| Crystal | Space group | System | Method | Remark | Result |
|---|---|---|---|---|---|
| MAX-phase Ti2GaN | - | at 600 K | DFT (r2SCAN) | metallic, and in good metals electrons carry most of the heat; by r2SCAN, their part is 33 W/(m K) at 300 K; the lattice part leaves out scattering by electrons, so may be too high | lattice thermal conductivity (a) 9.6 W/(m K); lattice thermal conductivity (b) 9.6 W/(m K); lattice thermal conductivity (c) 6.1 W/(m K) |
| PKU-5 (Al4B6O15) | - | electrons | r2SCAN with spin–orbit coupling | - | highest power factor over relaxation time (300 K) 3.2 ×10¹⁰ W/(m K² s); highest power factor over relaxation time (600 K) 8.6 ×10¹⁰ W/(m K² s); highest power factor over relaxation time (900 K) 15 ×10¹⁰ W/(m K² s) |
| beta-quartz-type aluminium phosphate | - | - | DFT (r2SCAN) | - | percent change of axes for 1 percent of volume (a) 0.38; percent change of axes for 1 percent of volume (c) 0.23 |
| thallium(I) oxide | R-3m | conduction electrons | HSE06 with spin–orbit coupling | - | Seebeck coefficient at 600 K (doping 1e+18 per cm³) -541 μV/K; Seebeck coefficient at 600 K (doping 1e+19 per cm³) -345 μV/K; Seebeck coefficient at 600 K (doping 1e+20 per cm³) -164 μV/K; Seebeck coefficient at 600 K (doping 1e+21 per cm³) -55 μV/K |
| monoclinic scandium oxyfluoride | - | conduction electrons | HSE06 with spin–orbit coupling | - | Seebeck coefficient at 900 K (doping 1e+18 per cm³) -852 μV/K; Seebeck coefficient at 900 K (doping 1e+19 per cm³) -654 μV/K; Seebeck coefficient at 900 K (doping 1e+20 per cm³) -456 μV/K; Seebeck coefficient at 900 K (doping 1e+21 per cm³) -260 μV/K |
| ZnGeSe2 | P3m1 | conduction electrons | r2SCAN with spin–orbit coupling | - | Seebeck coefficient at 900 K (doping 1e+18 per cm³) -656 μV/K; Seebeck coefficient at 900 K (doping 1e+19 per cm³) -461 μV/K; Seebeck coefficient at 900 K (doping 1e+20 per cm³) -278 μV/K; Seebeck coefficient at 900 K (doping 1e+21 per cm³) -128 μV/K |
| 6R-CaGe2 | R-3m | electrons | HSE06 with spin–orbit coupling | - | Seebeck coefficient at 600 K (doping 1e+18 per cm³) -63 μV/K; Seebeck coefficient at 600 K (doping 1e+19 per cm³) -64 μV/K; Seebeck coefficient at 600 K (doping 1e+20 per cm³) -69 μV/K; Seebeck coefficient at 600 K (doping 1e+21 per cm³) -69 μV/K |
| Bi2OS2 | P4/nmm | conduction electrons | r2SCAN with spin–orbit coupling | The undoped crystal's own electrons and holes change the coefficient by 10 μV/K or more up to 10¹⁸ per cm³ at 600 K and up to 10¹⁹ at 900 K, and the second set's often at heavier doping and lower temperature too. Those values hang on the gap, and on giving electrons and holes the same relaxation time. r2SCAN usually makes a gap too narrow. HSE06 gives these bands a gap of 0.64 eV | highest power factor over relaxation time (300 K) 14 ×10¹⁰ W/(m K² s); highest power factor over relaxation time (600 K) 26 ×10¹⁰ W/(m K² s); highest power factor over relaxation time (900 K) 39 ×10¹⁰ W/(m K² s) |
| RuMo2Se4 | P-1 | - | HSE06 with spin–orbit coupling | - | undoped Seebeck coefficient (600 K) 133 μV/K; undoped Seebeck coefficient (900 K) 119 μV/K |
| Zr5C3N2 | R-3m | - | DFT (r2SCAN) | - | superconducting gap 0.092 meV; London penetration depth 41 nm; coherence length 1400 nm; Sommerfeld coefficient with phonon enhancement 6.6 mJ/(K² mol of formula units); states of both spins at Fermi level 0.20 per eV per atom; plasma energy 5.6 eV |
| Eu3GaO6 | Cmc2_1 | at 300 K | DFT (r2SCAN) | - | lattice thermal conductivity 5.4 W/(m K); isotopically pure lattice thermal conductivity 5.4 W/(m K); lattice thermal conductivity in 100 nm grains 3.2 W/(m K); lattice thermal diffusivity 2.2 mm²/s; isochoric heat capacity 2.41 MJ/(m³ K); heat capacity weighted anharmonic linewidth percent of frequency 1.8 |
| Y2InSbO7 | Imma | - | DFT (r2SCAN) | - | electronic permittivity 4.02; ionic permittivity 15.4; refractive index 2.00; birefringence 0.009; reflectance below the gap 0.112; electronic polarisability 16.9 Å³ per formula unit |